alpha-gallium(III) oxide(0001) surface in #167 (6.8 Å thick layer) was studied in revPBE (remark: doubtful: it includes the strain energy of another functional's geometry), where its E_surf equals 0.82 J/m².

Within PBE, the (010) surface of NiSb2 in Pnnm (12.7 Å film) is found to have an E_surf of 0.76 J/m².

Within PBEsol, trigonal GaInN2 in #156 is found to have a computed gap between the highest occupied and lowest unoccupied levels of 0.091 eV.

An antimony dopant on a germanium site in tetragonal GePd2Si in #99 (1-in-8 replacement) was studied in PBE, where its electronic DOS in a window of about ±0.4 eV centered on the Fermi energy equals 0.292 states/eV per atom.

rhombohedral Ge3Si5 in #160 was studied in GFN1-xTB (tight binding), where its computed widest band gap in the vicinity of the Fermi level equals 0.389 eV and its computed gap between the highest occupied and lowest unoccupied levels equals 0.389 eV.

Within r²SCAN, monoclinic Cd5HgS6(010) surface in #8 (18.9 Å thick layer) is found to have an EA of 4.61 eV.

Within rigid-ion Morse (force field), orthorhombic GeO4Sn(100) surface in #65 (12.9 Å thick layer) is found to have an E_surf of 2.10 J/m².

hexagonal BrCl3Mg2 in #187 was studied in HSE03, where its computed energy band gap equals 3.93 eV.

cubic KNa in #221 was studied in PBEsol, where its electronic DOS in a window of about ±0.4 eV centered on the Fermi energy equals 0.589 states/eV per atom, its Voigt–Reuss–Hill shear modulus equals 2.20 GPa, its VRH Young's modulus equals 5.81 GPa and its Poisson's ratio (Voigt–Reuss–Hill average) equals 0.319.

ZrHfN2 in P4/mmm was studied in PBE (remark: doubtful: it includes the strain energy of another functional's geometry), where its formation energy per atom equals -1.86 eV/atom.

A 2D form of monoclinic S3Se2TeW3 in #8 (2 layers thick) was studied in r²SCAN+D3(BJ), where its cleaving energy equals 0.54 J/m².

A (100)-oriented surface of monoclinic MgSiO3 (magnesium metasilicate) in #12 (5.2 Å thick layer) was studied in PBEsol, where its E_vac − E_VBM equals 6.38 eV.

rhombohedral BrClCs2 in #166 was studied in PBE, where its Voigt–Reuss–Hill shear modulus equals 5.55 GPa, its VRH Young's modulus equals 14.29 GPa, its elastic modulus C11 equals 18.13 GPa, its elastic modulus C12 equals 6.65 GPa and its elastic modulus C13 equals 8.79 GPa.

Within r²SCAN, ScZnInO4 in R3m is found to have a computed widest band gap in the vicinity of the Fermi level of 2.283 eV and a computed gap between the highest occupied and lowest unoccupied levels of 2.283 eV.

orthorhombic ClCsO3(100) surface in #31 (9.8 Å thick layer) was studied in PBE, where its average nearest-neighbor distance equals 1.843 Å, its vertical distance between the film's topmost and bottommost nuclei equals 8.581 Å and its minimum interatomic distance equals 1.506 Å.

Within PET-OMat-S (machine-learned potential), rhombohedral BiNi2SbY2 in #160 is found to have an average volume per atom of 22.1 Å^3/atom.